Simulation summary

compound	method	remark	result
amorphous silicon boron magnesium oxide (Si₀.₆₄B₀.₁₈Mg₀.₁₈O₁.₇₃)	r²SCAN with HSE06's shift	a learned potential made the glass	computed Tauc gap 6.890 eV; refractive index at a wavelength of 633 nm 1.497
amorphous Si-P-O (cation ratio Si:P = 92:8)	r²SCAN with HSE06's shift	a learned potential made the glass	computed Tauc gap 7.417 eV; refractive index at a wavelength of 633 nm 1.461
amorphous lanthanum aluminum strontium silicon oxide (La₀.₅₄Al₀.₂₃Sr₀.₁₆Si₀.₀₇O₁.₄₅₅)	r²SCAN with HSE06's shift	a learned potential made the glass	computed Tauc gap 5.376 eV; refractive index at a wavelength of 633 nm 1.917
amorphous bismuth aluminum niobium oxide (Bi₀.₅₅Al₀.₂₃Nb₀.₂₂O₁.₇₂)	r²SCAN with HSE06's shift	a learned potential made the glass	computed Tauc gap 3.588 eV; refractive index at a wavelength of 633 nm 2.212
amorphous silicon zinc calcium phosphorus oxide (Si₀.₆₄Zn₀.₁₄Ca₀.₁₁P₀.₁₁O₁.₈₀₅)	r²SCAN with HSE06's shift	a learned potential made the glass	computed Tauc gap 5.801 eV; refractive index at a wavelength of 633 nm 1.548
amorphous Se-Sb-Ga-S (24 at.% Sb, 19 at.% Ga and 7 at.% S, balance Se)	r²SCAN with HSE06's shift	a learned potential made the glass; this method failed a lab check: Tauc gap, between like materials	computed Tauc gap 1.315 eV
a-ZrTaLaOx (Zr:Ta:La = 65:29:6)	r²SCAN with HSE06's shift	a learned potential made the glass	computed Tauc gap 4.873 eV; refractive index at a wavelength of 633 nm 2.157
amorphous indium tin tungsten oxide (In₀.₅₂Sn₀.₃₂W₀.₁₆O₁.₉)	r²SCAN with HSE06's shift	a learned potential made the glass	computed Tauc gap 3.096 eV; refractive index at a wavelength of 633 nm 2.089